Simulation summary

one Pd adatom on unpassivated Si(100) with buckled Si–Si dimers in a p(2×2) arrangement by transition-state theory on rev-vdW-DF2 with r²SCAN+rVV10's prefactor (remark: the same calculation in r2SCAN+rVV10 missed its lab check on barriers) -> rate per path of hopping in the second easiest direction (25 °C) 2000 s⁻¹, rate per path of hopping in the second easiest direction (100 °C) 130000 s⁻¹, rate per path of hopping in the second easiest direction (250 °C) 1.4e+07 s⁻¹, rate per path of hopping in the second easiest direction (400 °C) 1.9e+08 s⁻¹
Mo(NH3)F5*-to-Mo(NH2)(HF)F4* conversion on Mo/N-terminated beta-Mo2N(001) by optB88-vdW//rev-vdW-DF2 (remark: the same calculation in rev-vdW-DF2 missed its lab check; a reactant or product has no intact minimum; further bonds break past the saddle) -> activation barrier from the adsorbed reactant 0.67 eV
Si2H6* → 2 SiH3* on Co/Si-terminated CoSi2(110) by harmonic transition-state theory on optB88-vdW//rev-vdW-DF2 (remark: the same calculation in rev-vdW-DF2 missed its lab check on barriers; it probably has a faster way to split; no saddle was found on the path; a reactant or product has no intact minimum) -> log10 of the backward rate constant in s⁻¹ (300 °C, per site at unit coverages) 1.5
amorphous TiO2 with 4.1 OH per nm², reaction O-H* + HfCl4 → O-HfCl3* + HCl, 1.46 nm² cell by rev-vdW-DF2//r²SCAN+rVV10 (remark: not checked against measurements; one patch of a glass that a learned potential made) -> reaction energy (from the separated reactants to the adsorbed products) -1.36 eV, reaction energy (from the separated reactants to the separated products) -0.93 eV, desorption energy of the gaseous product 0.43 eV
SiBr2Cl2 adsorbed on Si-terminated Mo5Si3(110) by rev-vdW-DF2 (remark: this method missed its lab check on binding energies) -> harmonic free energy of adsorption at 10 Pa (200 °C) 0.83 eV, harmonic free energy of adsorption at 10 Pa (300 °C) 1.09 eV, harmonic free energy of adsorption at 10 Pa (400 °C) 1.34 eV
bare (001) surface of the monoclinic polymorph of WO3, ordered monolayer of the thiol C11H22S (R-SH → RS* + H*, R = undec-10-enyl, H* on a surface anion) by BEEF-vdW on rev-vdW-DF2 geometries (remark: not checked against measurements; a small difference, which magnifies errors; at one density or more, protons moved, so the layer isn't quite the equation's product) -> reaction energy per added molecule (on going from 1.84 to 3.69 per nm², negative if favourable) -1.2 eV
h-BN [P63/mmc], vacancy of B next to a vacancy of N, at the measured lattice, charge -1, spin 1/2, about C2v symmetry, nucleus: B with 3 N at 1.44 to 1.47 Å, 2.87 Å from the atom with the most spin, mean of 2 alike by PBEsol on HSE06 geometries -> isotropic ¹¹B hyperfine coupling a -1.07 MHz, axial ¹¹B hyperfine coupling b (A∥ = a + 2b) 0.69 MHz, quadrupole coupling eQVzz/h of ¹¹B 3.35 MHz, net spin on the atom (in its Voronoi cell) -0.002 electrons
bare Ru(0001), inhibitor layer of chlorotrimethylsilane (bound by SiMe3Cl → SiC3H8Cl* + ½ H2), 1.57 nm² cell by rev-vdW-DF2//r²SCAN+rVV10 (remark: r2SCAN+rVV10 missed its lab check on layers' densities and losses; a denser layer of further products may form; a molecule has in effect broken; another form might fill its gaps) -> saturation coverage (until sites run out or further molecules gain over 0.7 eV less than the first) 1.9 molecules per nm²
O at an interstitial site in amorphous In-Zn oxide (In:Zn = 1:1 at. ratio), at a site where it rests at charge 0 as a peroxide ion, with O bonded to Zn at 2.04 Å, In at 2.21 Å, Zn at 2.27 Å, and O bonded to Zn at 2.07 Å, In at 2.17 Å, Zn at 2.28 Å by HISS (remark: a learned potential made the glass; not checked against measurements, and a related check on crystals missed; a single hole may be bound too weakly; one site in one model) -> effective correlation energy U -0.30 eV
C [Fd-3m], Mg on C's site, charge 0, spin 1, about C3v symmetry, nucleus: C with 4 C at 1.53 to 1.55 Å, 2.3 Å from the atom with the most spin, mean of 9 alike by hybrid DFT (HSE06) -> isotropic ¹³C hyperfine coupling a 13.2 MHz, axial ¹³C hyperfine coupling b (A∥ = a + 2b) 2.48 MHz, net spin on the atom (in its Voronoi cell) 0.036 electrons, net s spin on the atom (in its PAW sphere) 0.004 electrons, net p spin on the atom (in its PAW sphere) 0.024 electrons
Pt(111) clean surface, reaction RuO4 → RuO3* + O* (dissociative adsorption), surface supercell of 1.07 nm² by r²SCAN+rVV10 (remark: a structure isn't fully relaxed; its electronic state is in doubt) -> zero-point correction to the adsorption energy before reaction -0.01 eV
dissociative electron attachment to gas-phase WF(NH2) yielding F⁻ and W(NH2) by PBE0-D3(BJ)//ωB97X-D3(BJ) (remark: not checked against measurements; a ground state's spin is unsure) -> thermochemical threshold energy at 0 K 2.74 eV
one Mo atom on free-standing monolayer 1H-MoS2 with Nb in place of one Mo, where it lands by r²SCAN+rVV10 (remark: this method missed its lab check) -> distance from the sheet's mid-plane 3.07 Å
the transition state of the gas-phase ligand exchange MoH2Cp2 + Al(C2H5)3 → MoH(C2H5)Cp2 + AlH(C2H5)2, singlet path by ωB97X-D3(BJ) -> Al-H distance (forming bond) 1.62 Å, Al-H Mayer bond order (forming bond) 0.70
splitting of chemisorbed CH3CH2CH3 into adsorbed CH3CH2CH2 and a hydrogen adatom on Al-terminated Al3Ti(110) by RPBE//rev-vdW-DF2 -> energy of the transition state relative to the gas-phase reactant 2.01 eV
gas-phase dissociative electron attachment e⁻ + SiF4(NMe3) → SiF4⁻ + NMe3 by PBE0-D3(BJ)//ωB97X-D3(BJ) (remark: not checked against measurements) -> thermochemical threshold energy at 0 K 0.70 eV
AlN, O-Ga pair (O(N)–Ga(Al)), charge +1, atom: Ga with 3 N at 1.90 to 1.91 Å and 1 O at 2.09 Å, part of the defect by r²SCAN ΔSCF (remark: such values missed their lab check, which had only other elements) -> core-level Ga 2p binding-energy shift (relative to Ga on Al's site at charge 0) 1.18 eV, initial-state part of the Ga 2p shift (relative to Ga on Al's site at charge 0) 1.11 eV, final-state (screening) part of the Ga 2p shift (relative to Ga on Al's site at charge 0) 0.07 eV
amorphous In-Zn oxide (In:Zn = 5:1), In atom (bonded to 6 O; 1.99 Å from the defect) at an O vacancy (charge +2; the missing O was bonded to 3 In; nearest metals In at 2.0 Å, In at 2.3 Å, In at 2.7 Å, In at 3.2 Å and In at 3.3 Å) by DFT (r2SCAN) (remark: not checked against measurements; a learned potential made the glass; without the cell's charged background, about 0.2 eV higher per unit of positive charge; with the core hole its sign may differ) -> initial-state In 1s binding-energy shift (relative to its element's mean in the defect-free film) 0.53 eV, initial-state In 1s binding-energy shift (relative to the same atom without the defect) 0.50 eV
clean TiN(100), MoO2Cl2 adsorbed on a full inhibitor layer of bis(dimethylamino)dimethylsilane (bound by SiMe2(NMe2)2 → SiC4H12N* + C2H6N*; 1.1 per nm²), at a gas pressure of 10 Pa, in a 1.78 nm² simulation cell by transition-state theory on rev-vdW-DF2//r²SCAN+rVV10 (remark: not checked against measurements; with estimated vibrations) -> log10 of the equilibrium fractional coverage by the intact molecule, ignoring reactions (400 °C) 0.0
the gas-phase ion-pair formation e⁻ + Pt(cod) → Pt⁻ + cod⁺ + e⁻, cod: 1,5-cyclooctadiene by r²SCAN-D4//ωB97X-D3(BJ) (remark: not checked against measurements) -> thermochemical threshold energy at 0 K 8.97 eV
amorphous multicomponent oxide with In, Ga and Zn cations in a mole ratio of 2:1:1, O atom (bonded to 2 In and 1 Zn; 2.59 Å from the defect) at an O vacancy holding one H (charge +1; as H on metal; the missing O was bonded to 3 In and 1 Zn; nearest metals Zn at 1.9 Å, In at 2.2 Å, In at 2.4 Å, In at 2.6 Å and In at 3.5 Å) by DFT (r2SCAN) (remark: such values missed their lab check; a learned potential made the glass) -> quadrupole coupling C_Q of ¹⁷O 4.84 MHz, field-gradient asymmetry η 0.17
SiH2(NEt2)2 adsorbed on a free monolayer of MoS2, with one top S in 16 missing, coverage 0.72 per nm², intact by r²SCAN+rVV10 (remark: the gap nearly closes, so it's sensitive to the cell and method) -> net Bader charge on the adsorbate 0.04 e, vacuum level shift on adsorption 0.02 eV
SiBr3N(CH3)2* → N(CH3)2* + SiBr3* on Si-terminated C54-TiSi2(111) by optB88-vdW//rev-vdW-DF2 (remark: not checked against measurements) -> reaction energy (each species adsorbed separately) -0.60 eV
three-coordinated Si defect (2 × Si, 1 × O neighbors) near the interface of Si(001) with a SiO2/HfO2 stack, SiO2 next to the Si, 0.5 Å into the Si from interface 4, the lower (001) face of Si against SiO2, total charge 0, reaction: Si-H + H2S → Si-SH + H2 by RPBE (remark: one path at one site in one model; the products have a lower arrangement; not checked against measurements) -> energy of the final state relative to the neutral passivated site alone and H2S in the gas 0.79 eV
the reaction SiH3CH3* → CH3* + SiH3* on Si-terminated TiSi(210) (axes b < c < a) by harmonic transition-state theory on RPBE//rev-vdW-DF2 -> log10 of the forward rate constant in s⁻¹ (200 °C) -1.4, log10 of the forward rate constant in s⁻¹ (300 °C) 1.1, log10 of the forward rate constant in s⁻¹ (400 °C) 2.8, log10 of the backward rate constant in s⁻¹ (300 °C, per site at unit coverages) 6.9, log10 of the reaction probability per collision from the gas (300 °C) -12.7
atomic O adsorbate on the Al(111) slab, oxygen in the energetically favored site, area density 2.0 nm⁻² by BEEF-vdW on rescaled rev-vdW-DF2 geometries (remark: the same calculation in rev-vdW-DF2 missed its lab check on pure metals) -> adsorption energy (O taken from gaseous H2O minus H2, negative if exothermic) -1.96 eV
a shorted capacitor of polar (Pca21) HfO2 (001) between O-ended RuO2(100) electrodes, 8 cation planes thick, rutile RuO2 strained to fit the film, abrupt single-domain model, polarization counted from cubic fluorite by PBEsol on r²SCAN+rVV10 geometries (remark: not checked against measurements; an electrode reconstructed; sensitive to spin) -> out-of-plane electric field in the film (negative if it opposes the polarization) -8.8 MV/cm
CH2 adsorbed at the bare (0001) face of α-Al2O3, molecularly adsorbed at 0.73 per nm² by RPBE-D3//r²SCAN+rVV10 (remark: not checked against measurements) -> adsorption energy (negative if bound) -2.88 eV
SiO2 on Si(001) under 1.5% biaxial tension, Si dangling bond (backed by three Si, a model of the Pb1 centre) near the interface, z = 1.1 Å into Si, with z = 0 at interface 1 by hybrid DFT (HSE06) (remark: one site in one model) -> net spin moment (charge state +1) 0.00 μB, length of the Si atom's shortest bond, to Si (charge state +1) 2.284 Å, intrinsic atomic orbital (IAO) charge of the Si atom (charge state +1) 0.14 e
gas-phase dissociation C2F5CH=CH2⁺ → CF3CF2CHCH + H⁺, parent molecule: 3,3,4,4,4-pentafluoro-1-butene by ωB97M-V//ωB97X-D3(BJ) (remark: not checked against measurements) -> dissociation energy at 0 K 7.43 eV
alpha-quartz SiO2 [P3_221], P-on-O substitution (P(O)), energetically preferred configuration in each charge state by DD-r²SCAN (remark: the spin is unsure; the supercell may bias an open shell's anisotropy; not checked against measurements) -> lowest principal value of the elastic dipole (positive if it expands the crystal) (charge +1, Fermi level at the valence band top) -1.0 eV, middle principal value of the elastic dipole (positive if it expands the crystal) (charge +1, Fermi level at the valence band top) 2.8 eV, highest principal value of the elastic dipole (positive if it expands the crystal) (charge +1, Fermi level at the valence band top) 12.8 eV
GaN (wurtzite), Mg content 25% and Mo content 8.33% of cation sites, fully relaxed Ga32Mg12Mo4N48 supercell, one special quasi-random structure by r²SCAN+rVV10 -> effective coordination number of N 3.7, mean bond length of N 1.957 Å